Simulation summary

tetragonal CsRb4AuSn4 (space group I-4), temperature: 300, doping: 20
functional: r2SCAN's bands with HSE06's correction to the gap (without spin-orbit coupling)
theoretical signed gap of the bands employed (below zero for overlapping bands): 1.23 eV